ordered Sc0.75Al0.125Ga0.125N in C2
functional: HSE06 hybrid DFT
computed direct gap E_g,dir: 1.628 eV

VPt4 in C2/m
functional: PET-OMat-S (machine-learned potential)
Debye temperature from elastic constants: 287.4 K